Calculated properties

1. IrMgPtTi (space group #216): HSE06 density of states within about 0.2 eV of the Fermi energy 0.528 states/eV per atom, average band velocity magnitude at EF 5.449 10⁵ m/s
2. AgBiCd (space group #12), at the lattice parameters of AgZnBi: AM05 density of states within about 0.2 eV of the Fermi energy 0.270 states/eV per atom